DFT results

Q: What does PBEsol + harmonic transition-state theory on rescaled r²SCAN geometries and vibrations give for H interstitial migration in hexagonal NbSi₂ (P6₂22, hexagonal) (no tunneling, in the fastest direction, along [001], under 1 bar of H2, as if the solution stayed dilute and no compound formed) (remark: not checked against measurements)?
A: The base-10 logarithm of the permeability in atoms per meter per second at 100 °C is 4.3, the base-10 logarithm of the permeability in atoms per meter per second at 400 °C is 11.0 and the base-10 logarithm of the permeability in atoms per meter per second at 800 °C is 14.2.

Q: What does r2SCAN meta-GGA give for Na impurity at the Σ9 (114)[1-10] symmetric tilt grain boundary in body-centered cubic Mo (substituting on the most compressed Mo site, one solute atom per 0.84 nm²) (remark: this method missed its lab check)?
A: The energy change on moving the solute from a substitutional site in bulk Mo to the segregation site is 0.16 eV.

Q: What does r²SCAN+rVV10 give for a Si atom (in C3H9Si; bonded to 3 C, and to 3 Ru of the surface) of the adsorbed product of the step SiMe3(NMe2) → SiMe3* + NMe2* on uncovered (0001) face of ruthenium (coverage 0.99 per nm²) (remark: the product may have lower forms)?
A: The minimum Si–C bond length is 1.89 Å, the maximum bond distance r_max(Si–C) is 1.93 Å, the shortest adsorbate–surface Si–Ru distance is 2.43 Å, the max. Si-Ru bond length (adsorbate-substrate) is 2.66 Å and the height z (z = 0 at the top heavy atom of the adsorbate-free surface) is 2.1 Å.

Task: estimate the r²SCAN with semicore states result for a Zn atom (bonded to 4 O at 1.86 to 2.15 Å) in amorphous Ga-Zn-O with Ga:Zn = 1:2 (defect-free, quenched sample 5) (remark: such values missed their lab check; a learned potential made the glass).
Answer: ⁶⁷Zn NMR quadrupolar coupling parameter C_Q -37.4 MHz

Task: estimate the PBE0-D3(BJ)//ωB97X-D3(BJ) result for the gas-phase ligand exchange Ti(N(CH3)2)2Cl2 + SiH3N(CH3)2 → Ti(N(CH3)2)3Cl + SiH3Cl (remark: not checked against measurements).
Answer: enthalpic barrier at 298 K from infinitely separated reactants along the singlet reaction path 49.7 kJ mol⁻¹

Task: estimate the r2SCAN meta-GGA result for Mg interstitial migration in trigonal Ta₂C (P-3m1, trigonal) (remark: not checked against measurements).
Answer: migration energy in the (001) plane 3.20 eV, upper bound on the 3D migration barrier 4.58 eV and solution energy at the highest saddle point, relative to bulk Mg 10.52 eV

Q: What does HSE06 hybrid DFT give for B on C's site next to interstitial H in C (Fd-3m) (net spin 0 μB at charge 0 and 1 μB at charge -1) (remark: the pair isn't bound at some charges)?
A: The acceptor ionization energy (0/-1) is 4.22 eV and the transition level ε(0/-1) measured down from the CBM is 1.07 eV.

Q: What does r²SCAN+rVV10 give for SiMe3(NMe2) adsorbed on hydroxylated MgO(111), with 13.1 bridging OH per nm² (coverage 1.09 per nm², intact)?
A: The deformation energy of the substrate is 0.03 eV, the E_def(adsorbate) is 0.01 eV, the interaction energy between the distorted adsorbate and distorted surface is -0.66 eV and the E_ads,nl (nonlocal dispersion part of the adsorption energy) is -0.40 eV.

Q: What does DD-r²SCAN give for a Sc–Li defect pair (Sc_{Ga}–Li_{Ga}) in wurtzite GaN (net spin 2 μB at charge 0 and 1 μB at charge -1) (remark: the spin is unsure; such values missed their lab check)?
A: The effective phonon energy ħΩ in charge state 0, along the 0/-1 configuration coordinate is 36 meV, the reorganization energy in charge state -1, from the optimized geometry of charge state 0 is 0.74 eV, the Huang-Rhys parameter for charge state -1, from the relaxed geometry of charge state 0 is 16, the effective phonon energy ħΩ in charge state -1, along the 0/-1 configuration coordinate is 43 meV and the FWHM at 0 K of the luminescence from electron capture by a centre of charge 0 is 0.42 eV.

Q: What does r²SCAN+rVV10 give for the reaction Si-O + H2 → Si-H + H-O of one molecule with one Si-O bond in glassy Hf₂Si₂O₅N₂ (at one 1.64 Å bond picked for a low transition state, with the attacked Si bonded to 3 O and 1 N, and the leaving O to 1 Si and 2 Hf at angles of 90° and 138° to the bond, at the transition state) (remark: a learned potential made the glass; other bonds change too; the attacked bond doesn't fully break)?
A: The imaginary frequency ν‡ with the rest of the glass network frozen is 871 cm⁻¹, the leaving-group distance d(Si–O_lg) at the attacked Si is 1.69 Å, the Si–H distance (attacked atom to the molecule's attacking atom) is 2.55 Å, the H···H distance (attacking atom of the molecule to transferred atom) is 1.26 Å and the distance of the transferred hydrogen atom from the leaving oxygen atom is 1.12 Å.

Task: estimate the PBEsol on HSE06 geometries result for Al on Zr's site next to interstitial H in monoclinic ZrO2 (P21/c) (charge -1, spin 1/2, about C1 symmetry, nucleus: Zr with 7 O at 2.05 to 2.30 Å, 5.79 Å from the atom with the most spin) (remark: not checked against measurements; this charge is never the stable one).
Answer: ⁹¹Zr quadrupole coupling constant CQ -24.1 MHz

Q: What does r²SCAN on HSE06 geometries give for a N-on-B antisite (N_{B}) in cubic BN (charge +1, spin 1/2, about C3v symmetry, nucleus: N with 3 N at 1.46 Å, part of the defect, 2.03 Å from the atom with the most spin)?
A: The quadrupolar coupling constant CQ for nitrogen-14 is -7.27 MHz and the ∫(ρ↑ − ρ↓) dV over the atom's Voronoi cell is 0.311 electrons.

Task: estimate the r²SCAN ΔSCF on r²SCAN+rVV10 geometries result for an O atom (bonded to C and Si; one of 2 alike) of intact adsorbed Si(OEt)4 on pristine monoclinic HfO₂(001) (coverage 0.95 per nm²) (remark: not checked against measurements; the surface is metastable, as it has a lower form; partly dissociated, with a bond stretched by over 18%; at best metastable, as a reacted form is lower).
Answer: binding-energy shift ΔEb of the O 1s photoelectron line from that of O bound to C and Si in gaseous tetraethyl orthosilicate (TEOS) 0.10 eV, initial-state part of the O 1s shift (relative to O bonded to C and Si in gaseous Si(OEt)4) 1.17 eV and final-state (screening) part of the O 1s shift (relative to O bonded to C and Si in gaseous Si(OEt)4) -1.07 eV

Q: What does DFT (PBEsol) give for the band of the Si-I stretch of I bonded to Si (mixed with the skeletal bend at SiH2 bonded to I and O; one mode per cell) at the reacting site before the step O-SiH2I* + H2O → O-SiH2(OH)* + HI (earlier: SiH2I2 binds at O-H and loses I as HI) on α-cristobalite SiO2(101) with 4.9 single silanols per nm² (1.6 nm² cell) (remark: not checked against measurements; less sure, as it couples to atoms that were held; rough, from few k-points)?
A: The integrated IR absorption intensity per cell, summed over both in-plane polarisations is 81 km/mol.

Task: estimate the r2SCAN meta-GGA result for interstitial oxygen near the interface between amorphous HfO₂ and the underlying amorphous InGa₃Zn₂O₈ (2.5 Å into the amorphous HfO2 from interface 1, bonded to 2 Hf + 1 O at charge +2, bonded to 3 Hf + 1 Zn at charge -2, Fermi level at the VBM of amorphous InGa3Zn2O8, against O2 molecules) (remark: one site in one model; the defect moves or rebonds away from this site; not checked against measurements).
Answer: formation energy for a defect charge of +1 0.40 eV, formation energy for a defect charge of 0 0.76 eV and formation energy for a defect charge of -1 2.46 eV

Task: estimate the r²SCAN with HSE06 band edges result for a Ba-for-Al substitution (Ba_{Al}) in zinc blende AlP (F-43m, cubic) (remark: not converged with the cell's size; this method missed its lab check).
Answer: transition level ε(+1/0) measured from the VBM 0.76 eV and donor ionization energy (+1/0) 1.52 eV